Computed values

formula, symmetry, case, theory, result
Ti3CuAl8, "Imm2, #44", -, LDA, density of states within about 0.4 eV of the Fermi energy 0.464 states/eV per atom
Ta4AlB10, P6/mmm, -, r2SCAN-L, density of states within about 0.4 eV of the Fermi energy 0.262 states/eV per atom
Pt2CuIn, "I4/mmm, #139", "neutral Cu vacancy defect, periodic cell with 32 atoms", PBEsol, density of states within about 0.4 eV of the Fermi energy 0.322 states/eV per atom
Nb6ON5, "I4/mmm, #139", -, rev-vdW-DF2, density of states within about 0.4 eV of the Fermi energy 0.578 states/eV per atom
CaYNi2As2, "P-3m1, #164", "Ca-site Zr, 1/4 substitution", HSE03, density of states within about 0.4 eV of the Fermi energy 0.263 states/eV per atom
CaTiSb2, "R3m, #160", "Ca-site Lu, 1/7 substitution", vdW-DF2, density of states within about 0.4 eV of the Fermi energy 0.612 states/eV per atom
CoTl2GeO6, "R3, #146", -, PBEsol, density of states within about 0.4 eV of the Fermi energy 0.351 states/eV per atom; spin polarization P close to the Fermi level -84.25 %; largest atomic spin magnetic moment 2.576 Bohr magnetons
Ca2Rh3As, "R-3m, #166", -, optB88-vdW, density of states within about 0.4 eV of the Fermi energy 0.553 states/eV per atom